We ran DFT-r2SCAN on Ga2CaO4 in Fd-3m and found that its calculated density is 4.93 g/cm^3, its energy above the lowest-energy combination of other phases is 93 meV atom⁻¹ and its cohesive energy per atom is 5.10 eV/atom.
We ran DFT-r2SCAN on Rb3MoO5H in Cc and found that its calculated density is 3.83 g/cm^3, its energy above the lowest-energy combination of other phases is 12 meV atom⁻¹ and its cohesive energy per atom is 4.44 eV/atom.